DFT results

## substrate-free ZrO2 film 5 cation layers thick, cut parallel to the (111) plane of the non-polar Pbcn crystal, indexed on a 5.0 × 5.6 × 5.2 Å cell, with 2 × (O replaced by NH) on each face per 48 Å² cell
r2SCAN+rVV10 results
remark: not checked against measurements; the Pbcn crystal isn't quite a minimum; the bare film is only metastable; it may have no barrier to the lower form; sensitive to the arrangement of H; only metastable
shift in bulk-based ionization potential from the bare-slab value (averaged over both surfaces): -0.59 eV